Calculated properties

1. low-cristobalite SiO$_{2}$(101) (single-silanol coverage: 4.9 nm⁻²), band of the rock of CH3 bonded to O (4 modes per cell) at the reacting site after the step O-Hf(OMe)3* + H2S → O-Hf(OMe)2(SH)* + MeOH (earlier: Hf(OMe)4 monomer binds at O-H and loses OMe as MeOH), supercell cross-section 1.6 nm²: rev-vdW-DF2 (remark: not checked against measurements; the product may have lower forms) infrared intensity I$_{⊥}$ (per cell, field perpendicular to the surface plane) 3.4 km/mol